DFT results

When tetragonal Al2NiRu (space group P4/mmm, #123) is calculated with DFT-PBEsol, the mass per unit volume is 7.055 g/cm^3, the mean distance to the closest neighbouring atom is 2.537 Å, the lattice parameter a is 2.976 Å, the c lattice constant is 5.679 Å and the mean Al-site bond distance (CN = 14) is 2.707 Å. When orthorhombic Cs2SiP2 (space group Ibam, #72) (uniaxial [010] strain of -1.5%) is calculated with DFT-PBEsol, the electron effective mass m* is 0.55 m₀. We ran AM05 on SrMg2N2 (space group P4mm) and found that its heat of formation is -0.8 eV atom⁻¹. When orthorhombic Fe4Ir4La3B6 (space group Fmm2, #42) is calculated with DFT-r2SCAN, the near-Fermi-level density of states (DOS, window half-width ≈ 0.4 eV) is 0.365 states/eV per atom, the spin polarisation of the electronic states near the Fermi level is -0.16 % and the maximum spin magnetic moment on a single atom is 1.921 μ_B. When orthorhombic ZnCdSSe (space group Pmm2, #25) is calculated with DFT (LDA), the GH is 23.93 GPa, the isotropic Young's modulus in the Voigt–Reuss–Hill (VRH) scheme is 64.29 GPa, the Poisson's ratio (Voigt–Reuss–Hill average) is 0.344, the polycrystalline longitudinal elastic wave velocity vl is 4.381 km/s and the isotropic aggregate VS is 2.139 km/s. When trigonal AlGa5N6 (space group P31m, #157) (uniaxial [11-20] strain of -1%) is calculated with DFT-PBE, the average strain perpendicular to the loading direction is 0.235 %. We ran GW (G0W0@PBE) on tetragonal HfZrO4 (HZO) (space group P-4m2, #115) ([001], [110] shear strain component = +1.2%) and found that its calculated direct gap Eg,dir is 6.018 eV. We ran DFT-r2SCAN on rhombohedral Nb3Ta2P5 (space group R-3m, #166) (remark: doubtful) and found that its near-Fermi-level density of states (DOS, window half-width ≈ 0.2 eV) is 0.654 states/eV per atom. We ran r2SCAN+D3(BJ) on AlN (aluminum nitride) (lattice fixed to that of GaN) and found that its static dielectric constant κ is 9. Experimentally, unstrained AlN (hexagonal, P63mc) has a static permittivity of 8.9 (at 1 MHz). We ran MACE-MPA-0 (machine-learned potential) on GaAlO3 (space group R3c) and found that its heat of formation is -2.6 eV atom⁻¹. We ran MACE-MPA-0 (machine-learned potential) on tetragonal GeBiSbSe4 (space group I-4m2, #119) (remark: without LO-TO splitting) and found that its highest Γ-point phonon frequency is 150 1/cm. When TaNbC (space group P3m1) is calculated with DFT-PBEsol, the near-Fermi-level density of states (DOS, window half-width ≈ 0.2 eV) is 0.290 states/eV per atom and the average electron speed at the Fermi level is 3.518 10⁵ m/s. When monoclinic SnSi2O6 (space group C2, #5) (uniaxial [100] strain of +3%) is calculated with DFT-PBEsol, the cell volume per atom is 14 Å^3/atom. When rhombohedral SnGeSb2Te5 (space group R3m, #160) is calculated with rev-vdW-DF2, the calculated direct gap Eg,dir is 0.261 eV. We ran PBE0@PBE on calcite (calcium carbonate) and found that its calculated direct gap Eg,dir is 8.142 eV. When trigonal TiSSe (space group P3m1, #156) (lattice fixed to that of HfSSe) is calculated with DFT (LDA) (remark: doubtful: the gap is so narrow that the bands may be crossed or inverted), the calculated direct gap Eg,dir is 0.181 eV.